Simulation summary

With transition-state theory on r2SCAN+rVV10, we obtain for tetrakis(dimethylamido)hafnium adsorbed on a full inhibitor layer of C6H6 (bound by C6H6 → C6H6*; 2.5 per nm²) on bare Ru(0001) (1.57 nm² cell) (remark: not checked against measurements; with estimated vibrations) an Arrhenius activation energy for molecular desorption (250 °C) of 0.74 eV, a log10 of the prefactor of molecular desorption in s⁻¹ at 250 °C of 19.1, a log10 of the first-order rate constant for molecular desorption in s⁻¹ at 150 °C of 10.2, a log10 of the first-order rate constant for molecular desorption in s⁻¹ at 250 °C of 12.0 and a log10 of the first-order rate constant for molecular desorption in s⁻¹ at 350 °C of 13.1. Calculations on (1-ethyl-1,4-cyclohexadiene)(ethylbenzene)ruthenium adsorbed on a full inhibitor layer of acetic acid (bound by AcOH + NH2* → C2H3O2* + NH3; 4.3 per nm²) on amorphous Si3N4 with 4.3 NH2 and 4.3 NH per nm² (1.16 nm² cell) with transition-state theory on HSE06-D3(BJ)//r2SCAN+rVV10 (remark: not checked against measurements; crowded by its periodic images; one patch of a glass that a learned potential made; the slab has a lower form; with estimated vibrations) yield an Arrhenius activation energy for molecular desorption (250 °C) of 0.85 eV, a log10 of the first-order rate constant for molecular desorption in s⁻¹ at 150 °C of 8.9, a log10 of the first-order rate constant for molecular desorption in s⁻¹ at 250 °C of 10.9 and a log10 of the first-order rate constant for molecular desorption in s⁻¹ at 350 °C of 12.2. With transition-state theory on r2SCAN+rVV10, we obtain for trimethoxy(propyl)silane adsorbed on methyl-terminated amorphous SiO2 with residual OH (2.8 Si-CH3 and 1.4 OH per nm²), a model of SiOCH (1.45 nm² cell) (remark: not checked against measurements; one patch of a glass that a learned potential made; the slab may have a lower form) an Arrhenius activation energy for molecular desorption (250 °C) of 0.89 eV, a log10 of the prefactor of molecular desorption in s⁻¹ at 250 °C of 19.6, a log10 of the first-order rate constant for molecular desorption in s⁻¹ at 150 °C of 9.0, a log10 of the first-order rate constant for molecular desorption in s⁻¹ at 250 °C of 11.0 and a log10 of the first-order rate constant for molecular desorption in s⁻¹ at 350 °C of 12.4. Calculations on MoCl5 adsorbed on a full inhibitor layer of butylamine (bound by BuNH2 → C4H10N* + ½ H2; 6.1 per nm²), less one molecule per cell, on W(110) (clean surface) (1.48 nm² cell) with transition-state theory on rev-vdW-DF2//r2SCAN+rVV10 (remark: not checked against measurements; it binds more strongly between the inhibitors; the adsorbed precursor is ionized, so this holds only at about one per cell; with estimated vibrations) yield an Arrhenius activation energy for molecular desorption (400 °C) of 1.33 eV, a log10 of the first-order rate constant for molecular desorption in s⁻¹ at 250 °C of 4.0, a log10 of the first-order rate constant for molecular desorption in s⁻¹ at 400 °C of 6.9 and a log10 of the first-order rate constant for molecular desorption in s⁻¹ at 550 °C of 8.7. Calculations on tetrakis(dimethylamido)hafnium adsorbed on a full inhibitor layer of ethanol (bound by EtOH + OH* → C2H5O* + H2O; 5.4 per nm²) on amorphous Al2O3 with 7.2 OH/nm² (1.11 nm² cell) with transition-state theory on HSE06-D3(BJ)//r2SCAN+rVV10 (remark: not checked against measurements; one patch of a glass that a learned potential made; the slab has a lower form; with estimated vibrations) yield an Arrhenius activation energy for molecular desorption (250 °C) of 0.69 eV, a log10 of the first-order rate constant for molecular desorption in s⁻¹ at 150 °C of 10.9 and a log10 of the first-order rate constant for molecular desorption in s⁻¹ at 250 °C of 12.5. Calculations on tricarbonyl(trimethylenemethane)ruthenium adsorbed on a full inhibitor layer of acetic acid (bound by AcOH + OH* → C2H3O2* + H2O; 6.7 per nm²) on amorphous HfO2 with 6.7 OH/nm² (1.19 nm² cell) with transition-state theory on optB88-vdW//r2SCAN+rVV10 (remark: not checked against measurements; one patch of a glass that a learned potential made; with estimated vibrations) yield an Arrhenius activation energy for molecular desorption (250 °C) of 0.71 eV, a log10 of the first-order rate constant for molecular desorption in s⁻¹ at 150 °C of 9.1, a log10 of the first-order rate constant for molecular desorption in s⁻¹ at 250 °C of 10.7 and a log10 of the first-order rate constant for molecular desorption in s⁻¹ at 350 °C of 11.8.